Calculated properties

rev-vdW-DF2 predicts that the reaction Mo((CH3)3CN)(N(CH3)2)* → Mo((CH3)3CN)* + N(CH3)2* on Mo(111) (remark: this method missed its lab check) has an energy barrier for the surface reaction from the adsorbed initial state of 0.78 eV.
HSE06 ΔSCF on r2SCAN geometries gives an O atom (neighbours Zn at 1.93 Å (which has 4 O), Zn at 1.94 Å (4 O), Zn at 1.97 Å (4 O), Zn at 1.97 Å (4 O); 2.82 Å from the defect) at an O vacancy (charge 0; the missing O was bonded to 1 In and 3 Zn; nearest metals Zn at 1.7 Å, In at 1.9 Å, Zn at 2.1 Å, Zn at 2.4 Å and Zn at 3.2 Å) in amorphous In-Zn-O with In:Zn = 1:3 (remark: not checked against measurements; a learned potential made the glass; it may ionize in a larger cell) a ΔBE(O 1s) relative to the O mean in the defect-free film of 0.04 eV.
transition-state theory on r2SCAN+rVV10 predicts that the reaction MoCl5 → MoCl4* + Cl* at a full inhibitor layer of trichloro(propyl)silane (bound by Si(nPr)Cl3 + H* → SiC3H7Cl2* + HCl; 2.7 per nm²) on OH-terminated amorphous Al$_{2}$O$_{3}$ (7.2 OH nm⁻²) (1.11 nm² supercell, gas pressure 10 Pa) (remark: not checked against measurements; from a constrained structure, not a true saddle; in the adsorbed product the ligand only bridges to the surface; one patch of a glass that a learned potential made; the product can fall back, so it assumes a further step that takes 1 s; the slab has a lower form; with estimated vibrations) has a log10 of the net rate per site in s⁻¹ at 250 °C, for this reaction in the absence of competing ones of -19.3, a log10 of the net rate per site in s⁻¹ at 400 °C, for this reaction in the absence of competing ones of -18.1 and a log10 of the net rate per site in s⁻¹ at 550 °C, for this reaction in the absence of competing ones of -17.3.
transition-state theory on rev-vdW-DF2//r2SCAN+rVV10 gives H2O adsorbed on a full inhibitor layer of methanesulfonic acid (bound by MeSO3H + OH* → CH3SO3* + H2O; 3.4 per nm²) on OH-terminated amorphous SiO$_{2}$ (4.1 OH nm⁻²) (simulation cell cross-section 1.45 nm²) (remark: r2SCAN+rVV10 missed its lab check on layers' densities and losses; one patch of a glass that a learned potential made; the slab has a lower form) an Arrhenius E$_{a}$ for molecular desorption at 250 °C of 0.43 eV, a base-10 logarithm of the rate constant for desorption of the intact molecule in s⁻¹ at 150 °C of 10.2, a base-10 logarithm of the rate constant for desorption of the intact molecule in s⁻¹ at 250 °C of 11.2, a base-10 logarithm of the rate constant for desorption of the intact molecule in s⁻¹ at 350 °C of 11.8 and a base-10 logarithm of the rate constant for desorption of the intact molecule in s⁻¹ at 450 °C of 12.3.
r2SCAN with semicore states predicts that an O atom (bonded to 2 In and 2 Ga at 1.85 to 2.39 Å) in amorphous InGaZnO$_{4}$ quenched at 3 K/ps (defect-free quenched configuration #3) (remark: such values missed their lab check; a learned potential made the glass; the sign means little, as η is near 1) has an electric quadrupole coupling constant C_Q of the O-17 nucleus of 3.17 MHz.
r2SCAN on r2SCAN+rVV10 geometries gives a free-standing (111) film of 2 cation layers cut from monoclinic (P21/c) HfO2 (with 4 H2O taken up on each face per 49 Å² cell) (remark: the same calculation in r2SCAN+rVV10 missed its lab check) a surface energy per unit area (mean of both faces, relative to the crystal and free H2O at 0 K) of -0.19 J m⁻² and a ΔE$_{ads}$ per H$_{2}$O vs. the bare slab (exothermic if negative) of -1.250 eV.
r2SCAN predicts that an O atom (bonded to 1 Ga and 2 Zn; 3.22 Å from the defect) at interstitial H (charge +1; as a hydroxyl; nearest metals Ga at 2.4 Å, Ga at 2.6 Å, In at 2.8 Å, Zn at 3.1 Å and In at 3.3 Å) in amorphous In-Ga-Zn oxide (In:Ga:Zn = 1:1:2) (remark: such values missed their lab check; a learned potential made the glass) has an electric quadrupole coupling constant C_Q of the O-17 nucleus of 4.43 MHz and a quadrupolar asymmetry parameter η$_{Q}$ of 0.12.
scalar-relativistic ωB97M-V gives the boron–zinc neutral-atom pair in isolation (unrestricted formalism, lowest electronic state obtained) (remark: unlike r2SCAN's) a net number of unpaired electrons at 1.5 Å of 1 and a net number of unpaired electrons at 1.6 Å of 1.
LDA gives polar orthorhombic ZrO$_{2}$ (space group 29) with cation-site Mg at 3.12% and compensating O vacancies on 1.56% of the O sublattice (cell and ions relaxed to zero stress, single Zr$_{31}$MgO$_{63}$ SQS cell) (remark: not checked against measurements) an a-axis length of 5.203 Å, a b of 5.014 Å and a unit-cell edge c of 5.042 Å.
r2SCAN+rVV10 predicts that a polar o-phase (Pca21) ZrO$_{2}$ (011) film with 8 layers of metal ions and vacuum on both sides (P ∥ c, 4 H$_{2}$O(ads) per face and 1 H⁺ transferred (+ face → − face) per 38 Å² cell) (remark: not checked against measurements; rough, as the bare film leaves this phase) has a ΔE per cell for H$_{2}$O uptake by the bare film (ΔE < 0 is favorable) of -9.497 eV.
r2SCAN+rVV10 gives tricarbonyl(2,3-dimethylbutadiene)ruthenium adsorbed on bare RuAl(110) (coverage 1.00 per nm², reacted: split into RuC8H10O2 (on Al and Ru) and CO (on Ru), 1 Ru-C bond opened) (remark: this method missed its lab check; other products may be lower) an adsorption energy with surface reaction, referenced to the gas-phase molecule (exothermic negative) of -4.64 eV.
r2SCAN+rVV10 predicts that a polar o-phase (Pca21) Hf$_{0.5}$Zr$_{0.5}$O$_{2}$ (111) film with 2 layers of metal ions and vacuum on both sides (polarization along the c axis, alternating Hf/Zr layers, coverage of 4 H$_{2}$O per 45 Å² on each surface) (remark: not checked against measurements) has a layer-averaged cation Bader charge (cation layer 1, numbered from the positive face of the polarisation) of 2.67 e and a layer-averaged cation Bader charge (cation layer 2, numbered from the positive face of the polarisation) of 2.68 e.
binary-encounter-Bethe (BEB) theory on Hartree-Fock orbitals with an ωB97M-V threshold predicts that gaseous AlH(NEtMe2) (name: (ethyldimethylamine)hydridoaluminium) (remark: not checked against measurements) has a 50 eV total electron ionisation (EI) cross-section of 16.8 Å², a 70 eV total electron ionisation (EI) cross-section of 17.2 Å², a 100 eV total electron ionisation (EI) cross-section of 16.3 Å², a 200 eV total electron ionisation (EI) cross-section of 12.5 Å², a 500 eV total electron ionisation (EI) cross-section of 7.20 Å² and a 1000 eV total electron ionisation (EI) cross-section of 4.32 Å².
r2SCAN gives m-phase Hf$_{0.5}$Zr$_{0.5}$O$_{2}$ (P21/c) containing aluminum at 12.5% and tantalum at 12.5% of all cations (cell and ions relaxed to zero stress, single Hf$_{12}$Zr$_{12}$Al$_{4}$Ta$_{4}$O$_{64}$ SQS cell) an average clamped static dielectric constant of 20.2, a smallest principal value of ε$_{r}$^S (static) of 17.2, a median principal value of the static relative permittivity tensor, constant strain of 20.7 and a greatest principal value of the static relative permittivity tensor at zero strain change of 22.6.
r2SCAN ΔSCF on HSE06 geometries predicts that an O atom (bonded to 3 Hf at 2.04 to 2.15 Å; 4.3 Å into the amorphous HfO2 from the interface) in a stack of amorphous In$_{3}$GaZn$_{2}$O$_{8}$ capped with amorphous HfO$_{2}$ (remark: atoms' shifts narrowly missed their lab check; one small model of the interface; includes this model's interface dipole) has an O 1s chemical shift from the average binding energy in the bulk-like region of the amorphous In$_{3}$GaZn$_{2}$O$_{8}$ of -0.05 eV.
RPBE + defect scattering theory gives Ge on Rh's site in RhSi (Pnma) (remark: not checked against measurements; only the initial slope, as a whole at.% may add far less; may not be converged with the cell's size) a Δρ$_{0}$,avg/c in the dilute limit of 199 μΩ cm per at.%.